Computed values

## Ru(chd) adsorbed on Ru(10-15) precovered with 13.3 O per nm², 1.35 nm² cell, chd: 1,3-cyclohexadiene
rev-vdW-DF2 results
remark: the layer rearranges into a higher form than its reference, and a lower one may exist; the search may have missed a lower arrangement of the layer
shortest Ru_ads–Ru_surf distance: 2.71 Å
maximum Ru-C bond length within the adsorbate: 2.26 Å
length of the longest C-C bond within the adsorbed species: 1.54 Å